Simulation summary

Ba2BiInS5 (space group Cmc21, No. 36) | r2SCAN + spin-orbit coupling | electrical conductivity per relaxation time σ/τ of the undoped material at 900 K: 0.00026 ×10¹⁸ per Ω m s
BaEr2S4 (space group Pnma) | r2SCAN meta-GGA (remark: without LO-TO splitting) | ω_max(Γ): 329 cm^-1